DFT results

Task: estimate the PBEsol result for ScPb₂ in No. 11.
Answer: bulk modulus B0 61 GPa

Q: What does HSE06 give for a (11-20) film of SrCaRhGa (about 11 Å thick (on the ordered crystal's own axes), with In for the outermost Ga)?
A: The workfunction is 3.1 eV.